First-principles data

Calculations on an In atom (with a share of the trapped electrons; neighbours O at 2.15, 2.20, 2.26, 2.37 and 2.51 Å; nearest metal Ga at 2.81 Å; 1.71 Å from the defect) at an O vacancy holding one H (charge -1; as H on metal; the missing O was bonded to 3 In and 1 Zn; nearest metals Ga at 1.7 Å, In at 1.7 Å, In at 2.5 Å, In at 2.9 Å and Zn at 3.2 Å) in amorphous multicomponent oxide with In, Ga and Zn cations in a mole ratio of 4:1:1 with DFT-r2SCAN (remark: a learned potential made the glass; metals trap two of the electrons, and in HSE06 such forms are almost never as stable as charge +1) yield an increase in s-electron count within the atomic sphere relative to the same atom without the defect of 0.09.
With PBEsol on HSE06 geometries, we obtain for a Si dangling bond (backed by one Ge, one O and one Si) (charge 0; spin moment 1 μB; 0.6 Å into the Si0.75Ge0.25 from the Si0.75Ge0.25/SiO2 interface at the channel's upper face; nearest its centre are Si at 0.0 Å, O at 1.7 Å and Si at 2.3 Å) in a stack of HfO2/SiO2 on strained Si0.75Ge0.25(001) with the in-plane lattice constant of Si (remark: atoms' shifts narrowly missed their lab check; one small model of the interface; the alloy is an ordered stand-in) a defect-induced ΔEB(O 1s) (initial state, averaged over 2 atoms 3.9 Å from the defect center) of 0.00 eV, a defect-induced ΔEB(Si 2p) (initial state, averaged over 2 atoms 3.9 Å from the defect center) of 0.01 eV and an initial-state Si 2p binding energy shift due to the defect, for a single atom 4.0 Å from the defect centre of 0.01 eV.
With ωB97M-V//ωB97X-D3(BJ), we obtain for the gas-phase dissociative ionization e⁻ + GaCl3(OMe2) → GaCl3 + Me2O⁺ + 2 e⁻ (remark: not checked against measurements) an Eth (thermochemical, 0 K) of 10.79 eV.
Calculations on a Hf atom (in Cl3H2Hf2O3; bonded to 3 O, and to 2 O of the surface) of the adsorbed product of the step Hf-O-H* + HfCl4 → Hf-O-HfCl3* + HCl (earlier: HfCl4 binds at O-H and loses Cl as HCl, then H2O replaces the grafted group's Cl with OH, releasing HCl (three times)) on (101) surface of α-cristobalite SiO2 with a single-silanol density of 4.9 nm⁻² (adsorption density 0.61 nm⁻²) with r2SCAN+rVV10 (remark: the product may have lower forms) yield a smallest bond length d(Hf–O) of 1.96 Å, a longest Hf–O bond of 2.08 Å, a minimum adsorbate–substrate bond length d(Hf–O) of 1.93 Å, a maximum Hf–O bond distance to the substrate of 2.26 Å and a vertical distance above the highest heavy atom of the adsorbate-free surface of 1.1 Å.
Calculations on CCHCHCHCCHCHC(a) → CHCHCHC(a) + CCHCHC(a) on nitrogen-precovered rhodium (111) at 4.0 N nm⁻² (periodic surface cell of 1.01 square nanometres) with rev-vdW-DF2 (remark: this method missed its lab check on clean surfaces' barriers; the layer rearranges into a higher form than its reference, and a lower one may exist) yield an energy barrier for the surface reaction from the adsorbed initial state of 1.42 eV, an ETS − E(separately adsorbed products) of 0.90 eV and a ΔEa,app (covered − clean), with gas-phase reference states of 1.05 eV.
Calculations on Au replacing Zr in m-ZrO2 (lowest formation energy configuration for each q) with DFT-HSE06 (remark: not checked against measurements) yield a (+1/-1) charge transition level above the VBM at -1.5% hydrostatic volume change of 1.429 eV, a (+1/-1) charge transition level above the VBM at +1.5% hydrostatic volume change of 1.359 eV, a defect level E(+1/-1) − Ev, (001) biaxial strain of -2% of 1.740 eV, a defect level E(+1/-1) − Ev, (001) biaxial strain of +2% of 1.169 eV, a defect level E(+1/-1) − Ev, uniaxially stressed along [100] to -1% strain of 1.414 eV and a defect level E(+1/-1) − Ev, uniaxially stressed along [100] to +1% strain of 1.369 eV.
Calculations on OH-covered Al/Sc-terminated Al3Sc(111) (periodic surface cell of 1.16 square nanometres) with RPBE//rev-vdW-DF2 (remark: not checked against measurements; the surface itself rearranges; at best metastable in rev-vdW-DF2) yield an adsorbate formation energy averaged over the layer, 15.5 nm⁻², with chemical potentials set by H2O(g) and H2(g) of -0.73 eV.
With HSE06-D3(BJ)//r2SCAN+rVV10, we obtain for the reaction N-H* + PH2(tBu) → N-PH(tBu)* + H2 (PH2(tBu) = (tert-butyl)phosphine) on a-Si3N4 with 4.3 NH2/nm² and 4.3 NH/nm² (1.16 nm² periodic slab model) (remark: not checked against measurements; its edge-sharing tetrahedra may be unusually reactive; one patch of a glass that a learned potential made; the slab has a lower form) an E(adsorbed products) − E(separated reactants) of -0.20 eV, a net reaction energy with reactants and products at infinite separation of -0.10 eV and a byproduct desorption energy, E_des of 0.10 eV.
With RPBE//rev-vdW-DF2, we obtain for SiH2Cl2* dissociation to SiH2Cl* + Cl* on Si-terminated IrSi(011) (cell axes ordered b < a < c) (remark: no saddle was found on the path; further bonds break past the saddle; the top lies below the separated reactants or products) a barrier along the proposed path, relative to the gas-phase reactant of 0.23 eV.
Calculations on an O atom (neighbours Ga at 1.80 Å (which has 4 O), Ga at 1.92 Å (5 O), In at 2.05 Å (6 O); 3.41 Å from the defect) at an O vacancy (charge +2; the missing O was bonded to 2 Ga and 1 Zn; nearest metals Ga at 2.3 Å, Zn at 2.6 Å, Ga at 3.0 Å, Ga at 3.4 Å and Zn at 3.4 Å) in amorphous InGaZnO4 with LAK on r2SCAN geometries (remark: such values missed their lab check; a learned potential made the glass) yield an electric quadrupole coupling constant C_Q of the O-17 nucleus of 4.12 MHz and an electric field gradient asymmetry parameter of 0.24.
Calculations on gaseous GeI4⁻ (doublet, anion of: germanium tetraiodide) with ωB97X-D3(BJ) yield a ZPE of 0.058 eV, a lowest harmonic frequency of 20 1/cm and a harmonic wavenumber of the highest-frequency mode of 224 1/cm.
With transition-state theory on optB88-vdW//r2SCAN+rVV10, we obtain for the reaction HfCl4 → HfCl3* + Cl* at a full inhibitor layer of 1-hexene (bound by BuCHCH2 → C6H11* + ½ H2; 3.4 per nm²), less one molecule per cell, on clean (110) surface of tungsten (1.48 nm² surface unit cell, gas-phase pressure of 10 Pa) (remark: not checked against measurements; from a constrained structure, not a true saddle; the inhibitors move aside, over an unknown barrier; the product can fall back, so it assumes a further step that takes 1 s; the top may be a constrained point on the way into the layer; with estimated vibrations) a log10(net TOF / s⁻¹) at 150 °C, without competing reactions of 2.1, a log10(net TOF / s⁻¹) at 250 °C, without competing reactions of -1.0 and a log10(net TOF / s⁻¹) at 350 °C, without competing reactions of -3.0.
Calculations on TiRh3 (Pm-3m) (r2SCAN structure) with LAK + Boltzmann transport with a constant mean free path (remark: not checked against measurements) yield a relative resistivity change in a transverse magnetic field (orbital effect, averaged over three axes, B times mean free path of 100 T nm) of 0.31 %, a relative resistivity change in a transverse magnetic field (orbital effect, averaged over three axes, B times mean free path of 1000 T nm) of 16 %, a longitudinal orbital MR ratio [ρ(B) − ρ(0)]/ρ(0) at Bℓ = 100 T nm, three-axis mean of 0.099 % and a longitudinal orbital MR ratio [ρ(B) − ρ(0)]/ρ(0) at Bℓ = 1000 T nm, three-axis mean of 3.3 %.
Calculations on the reaction Ti(CH3)2Cp2* → Ti(cyclo[CCHCHCHCH])(CH3)2(Cp)* + H* on Si-terminated C54-TiSi2(111) precovered with 17.6 Ti per nm² (periodic surface cell of 1.82 square nanometres) with optB88-vdW//rev-vdW-DF2 (remark: the same calculation in rev-vdW-DF2 missed its lab check on clean surfaces' barriers; the program warned about an electronic state; the barrier may be too low, as DFT didn't follow the whole path; the clean surface was searched harder than the layer; it binds differently on the clean surface) yield a ΔEa,app (covered − clean), with gas-phase reference states of -3.06 eV.
With r2SCAN-D4//PBE0-D3(BJ), we obtain for the gas-phase reaction Ta(NEtMe)5 + HF → TaF(NEtMe)4 + HNEtMe (remark: not checked against measurements; the reactants first form a complex; the barrier from the reactants' complex may be much higher) an enthalpy of activation at 298 K (one step, relative to separated reactants) of -32.5 kJ mol⁻¹.
Calculations on an O atom (neighbours Ga at 1.83 Å (which has 3 O), In at 2.24 Å (6 O), In at 2.36 Å (7 O), In at 2.59 Å (6 O); 2.9 Å from the defect) at an O vacancy (charge +1; the missing O was bonded to 1 In and 2 Ga; nearest metals Ga at 1.7 Å, Ga at 1.7 Å, In at 2.6 Å, In at 3.6 Å and In at 3.9 Å) in amorphous In-Ga-O with In:Ga = 1:1 with LAK on r2SCAN geometries (remark: not checked against measurements; a learned potential made the glass; this form is never the stable one in HSE06) yield a one-third of the trace of the ¹⁷O hyperfine tensor of -50.3 MHz, a smallest-magnitude principal value of the ¹⁷O hyperfine tensor of -30.5 MHz, a principal ¹⁷O HFCC (middle in magnitude) of -30.7 MHz and a principal value of A(¹⁷O) with the largest magnitude of -89.9 MHz.